1. Rh(EtCp)(chd) adsorbed on Rh(211) precovered with 7.9 O per nm², 1.78 nm² cell, chd: 1,3-cyclohexadiene: rev-vdW-DF2 (remark: the layer rearranges into a higher form than its reference, and a lower one may exist; an adsorbate's ring lies on the surface, and has nearly left its metal) shortest bond from adsorbate Rh to surface Rh 2.71 Å, shortest bond from adsorbate C to surface Rh 2.14 Å, longest C-C bond length within the adsorbate 1.54 Å, longest Rh-C bond length within the adsorbate 2.29 Å